First-principles data

According to HSE06 + spin-orbit coupling, p-type conduction in Mg3Si2Sr [C2/m, No. 12] has a Seebeck coefficient at room temperature and a carrier concentration of 1e+21 cm⁻³ of 4 uV/K.
At the r2SCAN + spin-orbit coupling level, p-type conduction in BaCa2Te3 [P-3m1, No. 164] shows a Seebeck coefficient at room temperature and a carrier concentration of 1e+21 cm⁻³ of 21 uV/K.
According to HSE06 + spin-orbit coupling, p-type conduction in Cu2O3Si [Imm2, No. 44] has a Seebeck coefficient at room temperature and a carrier concentration of 1e+18 cm⁻³ of 728 uV/K, a Seebeck coefficient at room temperature and a carrier concentration of 1e+19 cm⁻³ of 530 uV/K, a Seebeck coefficient at room temperature and a carrier concentration of 1e+20 cm⁻³ of 335 uV/K and a Seebeck coefficient at room temperature and a carrier concentration of 1e+21 cm⁻³ of 162 uV/K.
At the HSE06 + spin-orbit coupling level, holes in BaAgBiSe3 [P21/m] shows a Seebeck coefficient at room temperature and a carrier concentration of 1e+21 cm⁻³ of 22 uV/K.
According to HSE06 + spin-orbit coupling, conduction electrons in MgTe (magnesium telluride) [R3m, No. 160] has a Seebeck coefficient at room temperature and a carrier concentration of 1e+20 cm⁻³ of -41 uV/K.
At the HSE06 + spin-orbit coupling level, p-type conduction in Ba3Li4Sb4 [Immm, No. 71] shows a Seebeck coefficient at room temperature and a carrier concentration of 1e+18 cm⁻³ of -5 uV/K.
According to HSE06 + spin-orbit coupling, electrons in CuGaTe2 [P3m1] has a Seebeck coefficient at room temperature and a carrier concentration of 1e+18 cm⁻³ of -26 uV/K, a Seebeck coefficient at room temperature and a carrier concentration of 1e+19 cm⁻³ of -39 uV/K, a Seebeck coefficient at room temperature and a carrier concentration of 1e+20 cm⁻³ of -61 uV/K and a Seebeck coefficient at room temperature and a carrier concentration of 1e+21 cm⁻³ of -43 uV/K.
At the HSE06 + spin-orbit coupling level, conduction electrons in C6CdCs2FeN6 [Fm-3m, No. 225] shows a Seebeck coefficient at room temperature and a carrier concentration of 1e+18 cm⁻³ of -424 uV/K, a Seebeck coefficient at room temperature and a carrier concentration of 1e+19 cm⁻³ of -232 uV/K, a Seebeck coefficient at room temperature and a carrier concentration of 1e+20 cm⁻³ of -77 uV/K and a Seebeck coefficient at room temperature and a carrier concentration of 1e+21 cm⁻³ of -45 uV/K.
At the r2SCAN + spin-orbit coupling level, conduction electrons in Cl2La3Si3 [C2/m, No. 12] (remark: The undoped crystal's own electrons and holes change the coefficient by 10 μV/K or more up to 10²¹ per cm³ at 300 K, up to 10²¹ at 600 K and up to 10²¹ at 900 K, and the second set's often at heavier doping and lower temperature too. Those values hang on the overlap, and on giving electrons and holes the same relaxation time. r2SCAN can close a real gap. HSE06 gives these bands no gap) shows a Seebeck coefficient at room temperature and a carrier concentration of 1e+18 cm⁻³ of -5 uV/K, a Seebeck coefficient at room temperature and a carrier concentration of 1e+19 cm⁻³ of -5 uV/K and a Seebeck coefficient at room temperature and a carrier concentration of 1e+20 cm⁻³ of -5 uV/K.
At the HSE06 + spin-orbit coupling level, holes in CdGa4As4S [R3m] shows a Seebeck coefficient at room temperature and a carrier concentration of 1e+21 cm⁻³ of 35 uV/K.
At the r2SCAN + spin-orbit coupling level, electrons in CuAuSe4 [P21/m] (remark: The undoped crystal's own electrons and holes change the coefficient by 10 μV/K or more up to 10¹⁸ per cm³ at 300 K, up to 10¹⁹ at 600 K and up to 10²⁰ at 900 K, and the second set's often at heavier doping and lower temperature too. Those values hang on the gap, and on giving electrons and holes the same relaxation time. r2SCAN usually makes a gap too narrow. HSE06 gives these bands a gap of 0.52 eV) shows a Seebeck coefficient at room temperature and a carrier concentration of 1e+21 cm⁻³ of -34 uV/K.
According to r2SCAN + spin-orbit coupling, electrons in Ti3AlC2 [P63/mmc] (remark: The undoped crystal's own electrons and holes change the coefficient by 10 μV/K or more up to 10²¹ per cm³ at 300 K, up to 10²¹ at 600 K and up to 10²¹ at 900 K, and the second set's often at heavier doping and lower temperature too. Those values, of which some even have their sign reversed, hang on the overlap, and on giving electrons and holes the same relaxation time. r2SCAN can close a real gap. HSE06 gives these bands no gap) has a Seebeck coefficient at room temperature and a carrier concentration of 1e+21 cm⁻³ of 9 uV/K.